Calculated properties

When La4P2SeCl [P2/m] is calculated with r2SCAN+rVV10, the formation enthalpy is -2.07 eV/atom.
When PdAuSb2 [P-3m1] is calculated with r2SCAN, the formation enthalpy is -0.23 eV/atom.